Task: estimate the GGA-PBEsol result for CsInSe3 (P21/c, No. 14).
Answer: a-axis lattice constant 7.970 Å, b-axis length 11.81 Å, lattice constant c 7.360 Å, density 4.653 g/cc, average nearest-neighbor distance 2.721 Å and conventional-cell β 93.27 deg